First-principles data

Crystal, Space group, System, Method, Remark, Result
a bilayer of WSiGeN4 (N-Si-N-W-N-Ge-N from the bottom) on MoSi2N4 in AbBcBbA CbBaBbC stacking, -, "sites lettered from the bottom, anions in capitals, strained to a common lattice", r2SCAN+rVV10, not checked against measurements, vacuum-aligned VBM at Γ (upper-side vacuum) -5.693 eV; fraction of the VBM probability density in layer 1 from the bottom 2 %; fraction of the VBM probability density in layer 2 from the bottom 98 %; CBM at K vs. vacuum (top surface) -4.236 eV; contribution of layer 1 from the bottom to the conduction band minimum 100 %; contribution of layer 2 from the bottom to the conduction band minimum 0.00 %
a-InGaO (In:Ga = 1:2), -, "O atom (bonded to 2 In and 1 Ga; to 2 In and 2 Ga without the defect; 2.67 Å from the defect) at interstitial H (charge +1; as a hydroxyl; nearest metals Ga at 2.4 Å, In at 2.6 Å, In at 2.7 Å, In at 2.9 Å and Ga at 3.1 Å)", r2SCAN meta-GGA, "not checked against measurements; a learned potential made the glass; without the cell's charged background, about 0.2 eV higher per unit of positive charge; with the core hole its sign may differ", "initial-state O 1s core-level shift (CLS) from the mean O binding energy in the defect-free film -0.07 eV; ΔEB(O 1s, initial state) with respect to the same site in the defect-free cell -0.06 eV"
"initially bare rutile TiO2(110), after replacing 0.9 O per nm² by S", -, 1.15 nm² surface cell, r2SCAN+rVV10, sensitive to the slab's thickness, "Q_Bader (mean, before modification) of surface Ti that ends up bonded to 1 added S 2.34 e; average Bader charge on surface Ti atoms with 1 added S, after surface modification 2.24 e; ⟨d(Ti–O)⟩ of the intact back bonds before modification for surface Ti bonded to 1 of the added S atoms 2.011 Å; post-modification average Ti–O back-bond distance (unbroken bonds) at surface Ti sites with 1 added S 2.005 Å"
a-Si3N4 with 4.3 NH2/nm² and 4.3 NH/nm², -, "C atom (in a molecule with no bond to the surface; bonded to 2 H and 2 C; 1.5 Å above the adsorbate-free surface's top heavy atom) of intact adsorbed Ru(EtCp)2, surface coverage 0.86 nm⁻²", HSE06 ΔSCF on r2SCAN+rVV10 geometries, "its lab check passed, but had no case like this; one small patch, and a learned potential made the glass; the surface is metastable, as it has a lower form", "C 1s BE (vs. E_vac of the adsorbate-free surface, one-point calibration to experiment) 289.02 eV"
clean Si(001)-2×1 whose outermost layer is P, -, "neutral In atom on Si's site, 2.36 nm² supercell", r2SCAN+rVV10, includes a rearrangement of the surface, "change in the cell's outward dipole (with In in the third atomic layer (under a dimer row), from the slab with In in the ninth atomic layer) -0.03 e Å"
a bilayer of GaSe-type Ga2SSe (S-Ga-Ga-Se from the bottom) sliding from AbbA BccB to AbbA CaaC stacking, -, "sites lettered from the bottom, anions in capitals", optB86b-vdW, not checked against measurements, "lattice constant (fixed at the monolayer value) 3.684 Å; change in the electrostatic potential jump, upper minus lower vacuum 34.2 mV; switchable 2D polarisation (half the magnitude of the change in vertical dipole per unit area) 0.151 pC/m"
the gas-phase abstraction SiH(CH3)3 + CF3 → Si(CH3)3 + CHF3, -, -, ωB97M-V//ωB97X-D3(BJ), -, enthalpy of reaction at 298 K -45.4 kJ/mol; reaction Gibbs energy ΔrG at 100 °C and 1 bar -45.6 kJ/mol; reaction Gibbs energy ΔrG at 200 °C and 1 bar -45.5 kJ/mol; reaction Gibbs energy ΔrG at 300 °C and 1 bar -45.2 kJ/mol; reaction Gibbs energy ΔrG at 400 °C and 1 bar -44.9 kJ/mol
gas-phase dissociative electron attachment e⁻ + MoO2(NH2)(iPr-amd) → MoO(NH2)(iPr-amd) + O⁻, -, "iPr-amd: N,N'-diisopropylacetamidinato", B2GP-PLYP-D3(BJ)//ωB97X-D3(BJ), not checked against measurements, thermochemical threshold Eth(0 K) 4.70 eV
cubic Y2O3, Ia-3, "Ti on Y's site, charge +2, spin 1/2, on the Y site with 6 O at a mean 2.28 Å, about C1 symmetry, nucleus: O with 4 Y at 2.21 to 2.38 Å, 2.75 Å from the atom with the most spin", r2SCAN on HSE06 geometries, -, net unpaired spin inside the atomic Voronoi polyhedron 0.111 electrons
α-quartz SiO2(10-10) with 7.6 vicinal silanols per nm², -, "ordered monolayer of the silanetriol C10H7F17O3Si (O-H* + R-Si(OH)3 → O-Si(OH)2R* + H2O, R = 1H,1H,2H,2H-perfluorodecyl), 2.55 × 10¹⁴ molecules/cm², 2 per cell", optB88-vdW on rev-vdW-DF2 geometries, this kind of calculation missed its lab check; such changes were mostly too negative; the silanes aren't cross-linked, "work function shift ΔΦ on coating (vacuum-level step, excluding band bending) 0.21 eV"
silicon-I, -, "Cu_i-Ge_Si complex, charge 0, spin 1/2, about C2v symmetry, nucleus: Cu with 9 Si at 2.42 to 2.76 Å and 1 Ge at 2.79 Å, part of the defect and with the most spin", r2SCAN on HSE06 geometries, not checked against measurements; probably depends on the cell's size, ⁶³Cu quadrupole coupling constant CQ 1.00 MHz
HfO2, Pca21, "Y on Hf's site, charge 0, spin 1/2, about C1 symmetry, nucleus: Hf with 7 O at 2.03 to 2.25 Å, 2.25 Å from the atom with the most spin", HSE06 hybrid DFT, "a lower, rearranged state exists; the defect's images may have set the spin's place; the electron may be partly the host's own", net unpaired spin inside the atomic Voronoi polyhedron -0.005 electrons; d-orbital spin population in the atom's PAW sphere -0.005 electrons
ZrSiO4 glass, -, "one N2 molecule, at one cell's bottleneck, in a ring of 2 Zr, 3 Si and 5 O atoms, centred 1.85 Å from the nearest atom of the undisturbed glass, closest contact N to O 2.26 Å", PBE0-D3(BJ) on r2SCAN+rVV10 geometries, not checked against measurements; a learned potential made the glass, "bottleneck energy of the easiest permeation path through the glass, relative to the permeant in vacuum 2.92 eV; diffusion activation energy ED (maximum along the most favourable pathway through the glass, measured from the most stable site) 2.63 eV"
diffusion of the interstitial B in bulk tetragonal WSi2, -, -, r2SCAN meta-GGA, this method missed its lab check, migration activation energy 1.72 eV
the gas-phase ligand exchange PtF6 + BCl3 → PtClF5 + BCl2F, -, -, ωB97X-D3(BJ), -, length of the first reactant's platinum–fluorine bond undergoing reaction 1.82 Å; Mayer bond order in reactant 1 of the Pt–F bond involved in the reaction 0.93; atomic charge of Pt in the first reactant from Hirshfeld population analysis 1.05 e; second reactant's reacting B–Cl bond length 1.74 Å; BO_Mayer(B–Cl) of the reacting bond in reactant 2 1.33; q_Hirshfeld(B) in reactant 2 0.16 e
periclase (magnesium oxide), -, "Ag_Mg defect, net magnetization 1 μB (q = +2), 2 μB (q = +1)", HISS, such values missed their lab check, "PL FWHM (0 K, electron capture, initial charge +2) 0.79 eV"